First-principles data

According to r²SCAN, NaEu(CO<sub>3</sub>)<sub>2</sub> in Pmc2<sub>1</sub> has an a-axis electron effective mass of 4.2 m_e and an electron m* (∥ c) of 12 m_e.
At the r²SCAN+U level, MgMnV4O12 in C2 shows a hydrostatic pressure coefficient of the energy gap of -72.6 meV/GPa, a computed band gap volume deformation potential of 4.08 eV, a computed dE_g^dir/d ln V of 4.18 eV, a normalized volume derivative of the magnetic moment, (V/M)(dM/dV) of -0.13 and a bulk modulus of 56.2 GPa.
According to r²SCAN, BaLaMnN4 in P21/m has a [101] hole mass of 1.9 m_e, a hole effective mass along the b axis of 2.0 m_e and a m*<sub>h</sub> (15° off [10−1]) of 21 m_e.
According to r²SCAN shifted to the HSE06 gap+SOC, tetragonal Cs₂CeI₂Br₄ in I4/mmm, #139 has a refractive index in the long-wavelength limit of 1.96, an ion-clamped dielectric constant of 3.83, an index of refraction n for 589 nm light of 2.16, a birefringence Δn at long wavelengths of 0.100, an optical birefringence at 589 nm of 0.217 and an E<sub>onset</sub> (direct absorption, α = 1/μm) of 2.24 eV.
According to r²SCAN, V<sub>5</sub>Mo<sub>3</sub> in P4/mmm has a Drude plasma energy ħΩ_p of 6.59 eV, a square root of the mean-square Fermi velocity of 4.65 ×10⁵ m/s, an electrical resistivity times electron MFP of 5.94 ×10⁻¹⁶ Ω m², an ω<sub>p</sub>,min of 5.59 eV, a ħω_p (max) of 7.04 eV and a resistivity–mean free path product along the best axis of 5.08 ×10⁻¹⁶ Ω m².
At the r²SCAN level, Sc<sub>2</sub>PdAl<sub>3</sub> in R-3m shows an abs. cross section per particle volume (small sphere in water, 400–700 nm) of 24 μm²/μm³ and an abs. cross section per particle volume (small sphere in water, 700–1350 nm) of 5.4 μm²/μm³.
According to r²SCAN+rVV10 shifted to the HSE06 gap, Tl<sub>2</sub>PrScTe<sub>4</sub> in P2/m (remark: 4f levels left out) has a computed absorption onset relative to the band gap of 1.21 eV, an E<sub>onset</sub> (direct absorption, α = 10/μm) of 2.24 eV, a direct absorption coefficient at 589 nm of 5.4 per μm and a photovoltaic efficiency limit of a 0.5 μm film from direct optical transitions of 5.8 %.
According to r²SCAN, Sc<sub>5</sub>Zn<sub>4</sub>Ga in P4/mmm has a minimum scandium–zinc bond distance d<sub>min</sub> of 2.87 Å and a minimum scandium–gallium bond distance d<sub>min</sub> of 2.90 Å.